Computed values

Formula & Space group & Case & Method & Remark & Energy of dissociatively adsorbed H$_2$S with adjacent fragments, using the r²SCAN functional [eV] \\
\hline
Mg5Pt6Tl & P4/nmm & (001) surface & DFT (r2SCAN) & on (001), S next to Tl, H to Pt & -0.37 \\
NiPtSn & P63/mmc & (0001) surface & DFT (r2SCAN) & on the NiSn side of (0001), S next to Ni and Sn, H to Ni & -0.53 \\
LiNiGe & P63/mmc & (0001) surface & DFT (r2SCAN) & on (0001), S next to Li, H to Ni & -0.59 \\
Mn$_3$PbPd$_6$(001) surface & P4/mmm & - & DFT (r2SCAN) & on the Pd side of (001), S next to Pd, H to Mn and Pd & -1.37 \\